Computed values

## Y₂Au₂Si₃ in P2₁/m, neutral antisite Au on the Si sublattice (3-fold site), 28-atom cell, from the pure elements
HSE06 results
remark: doubtful: it includes the strain energy of another functional's geometry
formation energy E_f: -0.37 eV